PET-MAD-S 1.6 (machine-learned potential) predicts that Al2Cu2Te2SeS (P1) has a formation energy per atom of -0.63 eV per atom.